First-principles data

formula & space group & theory & remark & energy of mixing from HfO2 and ZrO2 in the Pca21 structure [meV/atom] \\
\hline
ordered Hf$_{0.75}$Zr$_{0.25}$O$_2$ & P1 & HSE06 hybrid DFT & doubtful: it includes the strain energy of another functional's geometry & 0.363 \\